First-principles data

reaction step from MoCl<sub>4</sub>* and BH<sub>2</sub>* to MoCl<sub>3</sub>* and BH<sub>2</sub>Cl* on the Mo(110) facet / RPBE//rev-vdW-DF2 (remark: this method puts whole depositions too far uphill) / ΔE of reaction with adsorbates at infinite separation: 0.85 eV
(3 OH + H<sub>2</sub>O)/AlN(0001) with one adsorbate atop every surface Al, band of the O-H stretch of hydrogen-bonded OH2 bonded to Al (the 3rd highest in wavenumber of 6 such; one mode per cell), 1.0 nm² cell / DFT (PBEsol) (remark: the slab has an unscreened polarization field) / average length of the bonds undergoing the stretching vibration: 1.030 Å
monoclinic HfO<sub>2</sub>, pair made of F replacing O and interstitial H (F<sub>O</sub>–H<sub>i</sub>), charge -1, spin 1/2, on the O site with 3 Hf at a mean 2.08 Å, about C1 symmetry, nucleus: Hf with 6 O at 2.10 to 2.20 Å and 1 F at 2.19 Å, with the most spin / DD-PBE0 on HSE06 geometries (remark: hardly checked against measurements for such a metal; this charge is never the stable one; the orbital term is left out, and may be large; the isotropic part lacks core polarization) / ¹⁷⁷Hf isotropic hyperfine parameter a<sub>iso</sub>: -6.81 MHz / dipolar ¹⁷⁷Hf hyperfine coupling constant T (A∥ = a<sub>iso</sub> + 2T): 6.94 MHz
low-density non-crystalline InGaZnO<sub>4</sub> (mass density 5.24 g/cm³), Zn atom (bonded to 4 O at 1.92 to 2.03 Å), defect-free, quenched sample 3 / HSE06 on r2SCAN geometries (remark: such values missed their lab check; a learned potential made the glass; the sign means little, as η is near 1) / ⁶⁷Zn C_Q: -22.4 MHz
2H-stacked WS<sub>2</sub> (P63/mmc) in which chlorine substitutes for 1.56% of the sulfur atoms (impurity density 5.7×10²⁰ cm⁻³), bulk layered crystal, periodic array of neutral dopants, at the undoped r2SCAN+rVV10 lattice, no spin-orbit coupling / r2SCAN on r2SCAN+rVV10 geometries (remark: the same calculation in HSE06 missed its lab check; the sampled k-points may miss some valleys) / optical mass of the pristine host at the same free-electron density with compensating jellium: 0.602 mₑ / unscreened Drude plasma energy with the dopants replaced by jellium at the same free-electron density: 1.15 eV
hydrogenated amorphous silicon carbide (SiC:H) with 42% H (modelled as Si40C44H60), reaction Si-Si + H2O → Si-OH + H-Si of one molecule with one Si-Si bond, at one 2.39 Å bond picked for a low transition state, with the attacked Si bonded to 2 C and 2 Si, and the leaving Si to 1 H, 2 C and 1 Si at angles of 98°, 116° and 116° to the bond / r2SCAN+rVV10 (remark: the glass is a bond-switching model) / zero-point correction ΔE<sub>ZPE</sub> for the intact molecule adjacent to the bond before reaction (vs. isolated molecule and pristine glass): 0.05 eV / zero-point correction to E<sub>TS</sub>, with the free gas and the empty glass as reference: -0.01 eV / zero-point energy correction to the reaction energy (relative to the free gas and the empty glass): 0.05 eV
Cl-terminated Si(111) with one Cl per top-layer Si atom, etch step Cl(g) → Cl (on the site's own Si), with the surface's Si-Si and Si-Si (the named bond) parted (the first reaction of Cl• near the Si-Si back bond of (*Si)2SiCl2; once the site has reacted with 1 Cl2), 1.15 nm² cell / transition-state theory on HSE06-D3(BJ)//r2SCAN+rVV10 (remark: this method missed its lab check on barriers; an adsorbed atom starts beneath the surface; another bond may react more easily; includes the strain of a crowded layer; semilocal DFT tends to lower or remove radicals' barriers) / log10 k (k in s⁻¹) at 25 °C, starting from the adsorbed state: 4.5 / log10 k (k in s⁻¹) at 250 °C, starting from the adsorbed state: 7.8 / log10 k (k in s⁻¹) at 600 °C, starting from the adsorbed state: 9.5
a free-standing (111) film of 5 cation layers cut from monoclinic (P21/c) ZrO2, with 2 H2O taken up on each face per 49 Å² cell / r2SCAN+rVV10 (remark: not checked against measurements) / formation energy relative to monoclinic P21/c bulk and gas-phase H<sub>2</sub>O at 0 K: 145.3 meV per cation
S substituting for Si at the Σ5 (310)[001] symmetric tilt grain boundary in fluorite CoSi2, one solute atom per 0.89 nm² / DFT (PBEsol) (remark: not checked against measurements; the fracture surfaces are metastable) / Rice-Wang change in work of separation per solute atom, solute at its most stable site on either fracture surface (negative if embrittling): -1.09 eV
half-Heusler MgNiSb / hybrid DFT (HSE06) (remark: not checked against measurements) / areal ballistic conductance for transport normal to the (001) plane: 0.711 ×10¹⁵ S/m² / areal ballistic conductance for transport normal to the (110) plane: 0.699 ×10¹⁵ S/m² / areal ballistic conductance for transport normal to the (111) plane: 0.741 ×10¹⁵ S/m² / ballistic conductance per area, mean over all planes: 0.718 ×10¹⁵ S/m²
amorphous silicon oxycarbide with 9% C and no H (modelled as Si42C10O64), reaction Si-O + HF → Si-F + H-O of one molecule with one Si-O bond, at one 1.7 Å bond picked for a low transition state, with the attacked Si bonded to 3 O and 1 C, and the leaving O to 2 Si at an angle of 125° to the bond / r2SCAN+rVV10 (remark: barely checked against measurements; the glass is a bond-switching model; probably about 0.2 eV too low, to judge by coupled cluster on molecules) / reaction barrier measured from the free molecule and the empty glass: -0.04 eV / energy barrier relative to the most stable pre-reaction complex at the bond: 0.38 eV
(21-31) twin boundary of hexagonal close-packed Os / DFT (r2SCAN) (remark: not checked against measurements) / separation work: 6.10 J/m²